Calculated properties

formula, space group, method, volume per atom [Å3/atom]
Ba2LuO4, "I4/mmm, No. 139", r2SCAN, 17.5